Q: What does harmonic transition-state theory on RPBE//rev-vdW-DF2 give for MoCl5* → MoCl4* + Cl* on Mo(110) precovered with 6.2 O/nm² (A = 1.12 nm²) (remark: the layer rearranges into a higher form than its reference, and a lower one may exist; it may split as it lands; the saddle has no imaginary mode on a rigid slab; may be too fast, as any rise to the separated fragments isn't counted)?
A: The 200 °C forward rate constant, log10(k/s⁻¹) is 12.2, the 300 °C forward rate constant, log10(k/s⁻¹) is 12.2 and the 400 °C forward rate constant, log10(k/s⁻¹) is 12.2.

Task: estimate the harmonic transition-state theory on rev-vdW-DF2 result for the reaction cyclo[C(CH(CH3)2)CHCH2C(CH3)CHCH]* → cymene* + H* on Ru(10-11) (cymene: p-cymene) (remark: this method missed its lab check on barriers; the saddle is mainly another motion than the bond's breaking).
Answer: 200 °C forward rate constant, log10(k/s⁻¹) 8.9, 300 °C forward rate constant, log10(k/s⁻¹) 9.6, 400 °C forward rate constant, log10(k/s⁻¹) 10.1 and log10 of the backward rate constant in site⁻¹ s⁻¹ at 300 °C and unit coverages 1.4